DFT results

When a W-on-Hf substitution neighboring a missing Zr atom (W_Hf–v_Zr) in HZO [Pc] (polar orthorhombic phase, Hf and Zr in alternate (001) planes, charge -3, spin 1/2, about C1 symmetry, nucleus: Zr with 7 O at 2.04 to 2.25 Å, 3.47 Å from the atom with the most spin) is calculated with PBEsol on HSE06 geometries (remark: hardly checked against measurements for such a metal; the isotropic part is numerically unsure by about 3 MHz; the isotropic part lacks core polarization), the a_iso(⁹¹Zr) is -16.3 MHz.
We ran DD-PBE0 on HSE06 geometries on a S-on-O substitution (S_O) in m-zirconia (charge +1, spin 1/2, on the O site with 3 Zr at a mean 2.09 Å, about C1 symmetry, nucleus: Zr with 6 O at 2.07 to 2.20 Å and 1 S at 2.47 Å, 2.47 Å from the atom with the most spin) (remark: this charge is never the stable one; the isotropic part is numerically unsure by about 3 MHz; the isotropic part lacks core polarization) and found that its a_iso(⁹¹Zr) is 8.46 MHz.
We ran HSE06 hybrid DFT on a P-on-Si substitution neighboring a missing Si atom (P_Si–v_Si) in zirconium silicate [I4_1/amd] (charge 0, spin 1/2, about Cs symmetry, nucleus: Zr with 8 O at 2.11 to 2.26 Å, 2.15 Å from the atom with the most spin) (remark: the isotropic part is numerically unsure by about 3 MHz; the isotropic part lacks core polarization) and found that its a_iso(⁹¹Zr) is 4.99 MHz.
When a Zr-on-Al substitution neighboring a native N interstitial (Zr_Al–N_i) in aluminum nitride (charge +1, spin 1/2, about C1 symmetry, nucleus: Zr with 6 N at 2.03 to 2.66 Å, part of the defect, 2.06 Å from the atom with the most spin) is calculated with PBEsol on HSE06 geometries (remark: the isotropic part is numerically unsure by about 3 MHz; the isotropic part lacks core polarization), the a_iso(⁹¹Zr) is 8.80 MHz.